{"compound": "baddeleyite-type hafnium dioxide", "system": "nearest-neighbor Si_Hf–Ti_Hf pair, charge 0, C1 symmetry", "method": "HSE06 at r2SCAN's lattice", "mean distance from Si to 3 O neighbours (for the defect's Si) [Å]": 1.660}